Calculated properties

[r²SCAN] SrPdPtIn5 (Imm2): reflectance at a wavelength of 450 nm = 59 %, reflectance at a wavelength of 550 nm = 66 %, reflectance at a wavelength of 633 nm = 68 %, reflectance at a wavelength of 650 nm = 68 %
[r2SCAN+U] K2CuPt2O6 (C2/m): ⟨μ_spin(Cu)⟩ including induced moments = 1 μ_B
[r²SCAN] CaAl2TeO6 (C2/c): EFG V_zz (Ca) = 2.43 ×10²¹ V/m², electric field gradient asymmetry η at the calcium nucleus = 0.46, magnitude of the Ca quadrupole coupling constant = 2.40 MHz, highest-frequency Ca NQR line = 0.503 MHz, EFG V_zz (Al) = 2.49 ×10²¹ V/m², electric field gradient asymmetry η at the aluminum nucleus = 0.91
[r²SCAN] Zn3Al4 (P6/mmm): calculated bandgap energy = 0.00 eV
[r²SCAN] HfTa5B4 (P4/m): average Bader volume of Hf = 13.2 Å3, average Bader volume of Ta = 14.1 Å3, average Bader volume of B = 11.2 Å3
[r²SCAN] Ce2Rh3Bi5 (Cmc21): μ_0M_s = 0.008 T, spin polarization at E_F = 29 %
[r2SCAN shifted to the HSE06 gap + spin-orbit coupling] beta-trilead bis(orthophosphate): refractive index in the long-wavelength limit = 2.09, optical permittivity ε_opt = 4.39, index of refraction at 589 nm = 2.15, long-wavelength Δn = 0.021, optical anisotropy Δn (589 nm) = 0.027, Abbe number = 26; vs experiment: Pb3(PO4)2 (hexagonal): refractive index 1.95 (at 589 nm, single value for anisotropic crystal)
[r²SCAN] Ti2Ni2Cu (P4/mbm): magnetic moment per atom = 0.00 Bohr magnetons per atom